Computed values

crystal; space group; system; functional; remark; result
6R-tantalum(IV) sulfide; -; -; mTASK; -; electronic DOS in a window of about ±0.4 eV centered on the Fermi energy 0.466 states/eV per atom
tetragonal Ba-Mg-Ag compound BaMg2Ag4; #139; neutral barium monovacancy (VBa), periodic cell with 28 atoms; r²SCAN; -; electronic DOS in a window of about ±0.4 eV centered on the Fermi energy 0.346 states/eV per atom
orthorhombic MnRhP (manganese rhodium phosphide); #62; -; HSE06; -; "electronic DOS in a window of about ±0.4 eV centered on the Fermi energy 0.267 states/eV per atom; spin polarisation near the Fermi level -5.30 %; max. atomic spin moment m_s 3.827 μB"
hexagonal Sc-Pd-Sn compound ScPdSn; #190; -; vdW-DF3-opt2; doubtful; electronic DOS in a window of about ±0.4 eV centered on the Fermi energy 0.431 states/eV per atom
orthorhombic Ga8Ag6Pd2SrBa3; #42; -; r²SCAN; -; electronic DOS in a window of about ±0.4 eV centered on the Fermi energy 0.518 states/eV per atom
tetragonal Ti-Ru-Ir-Sn compound TiRuIrSn; #119; -; PBEsol; -; electronic DOS in a window of about ±0.4 eV centered on the Fermi energy 0.369 states/eV per atom
orthorhombic Cu2Sr2SbAs; #74; -; PBEsol; -; "electronic DOS in a window of about ±0.4 eV centered on the Fermi energy 0.162 states/eV per atom; energy relative to the composition-weighted average of SrCuAs and SrCuSb in their P4/nmm forms 7.140 meV atom⁻¹"
tetragonal W-Mo-Cu-Al compound W3MoCu2Al10; #123; -; optB88-vdW; -; electronic DOS in a window of about ±0.4 eV centered on the Fermi energy 0.179 states/eV per atom